Simulation summary

At the HSE06 level, a Zn dopant on a Ga site adjacent to a Mg dopant on a Ga site in monoclinic Ga2O3 (charge 0, spin 1, on the Ga site with 4 O at a mean 1.84 Å and the Ga site with 6 O at a mean 2.00 Å, about C1 symmetry, nucleus: O with 1 Ga at 1.89 Å, 1 Zn at 1.98 Å and 1 Mg at 2.07 Å, with the most spin) (remark: the ground state is unsure) shows a l = 1 component of the spin population in the atom's PAW sphere of 0.651 electrons.

According to HSE06, a Hf dopant on a Zr site adjacent to a Ga dopant on a Zr site in m-ZrO2 (charge 0, spin 1/2, about C1 symmetry, nucleus: O with 3 Zr at 2.03 to 2.18 Å, 2.93 Å from the atom with the most spin) (remark: a lower, rearranged state exists) has a ¹⁷O HFC principal value Aii (lowest in magnitude) of 0.18 MHz, a ¹⁷O principal hyperfine coupling constant (middle by magnitude) of 0.48 MHz, a largest-magnitude principal value of the ¹⁷O hyperfine tensor of -12.8 MHz and an A_iso^core(¹⁷O) of 3.57 MHz.

According to r²SCAN+rVV10, the reaction NH3(g) → NH2* + H* (dissociative adsorption; NH2 goes to the In adatom and H to the N rest atom) at an adatom and the nearest rest atom (bare In and bare N) on 2×2 In adatom structure of clean InN(000-1) (lateral cell area of 1.30 nm²) has a TS distance between the N and In atoms that become bonded of 2.27 Å, a TS distance between the H and N atoms that become bonded of 1.41 Å, a transition-state interatomic distance of the N–H bond broken in the reaction of 1.26 Å and a νi(TS), lower bound of 1151 cm^-1.

According to optB86b-vdW on r²SCAN geometries, vacancy-mediated Ir diffusion in WC [P-6m2] (substituting for C, as a complex with a vacant C site) (remark: not checked against measurements; the host rearranges differently round the pair and the lone vacancy) has an impurity–vacancy binding energy (positive if attractive) of 1.42 eV.

According to r2SCAN, an added oxygen atom in amorphous Ni55W45 (one model cell, minimum-energy site, neighbouring W atoms at 2.02, 2.07, 2.09, 2.12 and 2.20 Å) (remark: a learned potential made the glass) has a lowest of the three O vibrational frequencies with host atoms fixed of 483 cm^-1, a frequency of the second-lowest of the three oxygen vibrational modes with the host held fixed of 498 cm^-1 and a highest of the three O vibrational frequencies with host atoms fixed of 536 cm^-1.

At the r²SCAN-D4//ωB97X-D3(BJ) level, the gas-phase dissociative electron attachment e⁻ + NbCl4(NEtMe) → NbCl4 + NEtMe⁻ (remark: not checked against measurements) shows a 0 K thermochemical threshold energy of 1.96 eV.

At the r2SCAN level, a Ga atom (neighbours O at 1.83, 1.84, 1.87 and 1.89 Å; nearest metal Zn at 3.08 Å; 1.97 Å from the defect) at an O vacancy (charge +2; the missing O was bonded to 1 Ga and 2 Zn; nearest metals Zn at 2.0 Å, Ga at 2.0 Å, Zn at 2.2 Å, Ga at 3.2 Å and Zn at 3.2 Å) in amorphous ternary oxide containing gallium and zinc in a mole ratio of 1 to 2 (remark: not checked against measurements; a learned potential made the glass; includes a lasting rearrangement of the glass; without the cell's charged background, about 0.2 eV higher per unit of positive charge; with the core hole its sign may differ) shows an initial-state Ga 1s binding energy relative to the average for gallium in the defect-free film of 0.26 eV and an initial-state contribution to the Ga 1s binding energy shift, referenced to the same atom with no defect present of 0.43 eV.

According to HSE06, an Al dopant on a Zn site in zinc-blende ZnTe (most stable geometry for each charge state) (remark: not checked against measurements) has a formation energy relative to the unstrained crystal at -1.5% hydrostatic volume strain, charge +1, Fermi energy at the valence band edge of 28 meV, a formation energy relative to the unstrained crystal at +1.5% hydrostatic volume strain, charge +1, Fermi energy at the valence band edge of -26 meV, a strain-induced shift in formation energy under -2% in-plane biaxial strain on (001), q = +1, EF = E_VBM of 94 meV, a strain-induced shift in formation energy under +2% in-plane biaxial strain on (001), q = +1, EF = E_VBM of 65 meV, a strain-induced shift in formation energy for charge state q = +1 with EF at the valence band maximum, uniaxial stress along [110], ε = -1% of 56 meV and a strain-induced shift in formation energy for charge state q = +1 with EF at the valence band maximum, uniaxial stress along [110], ε = +1% of 17 meV.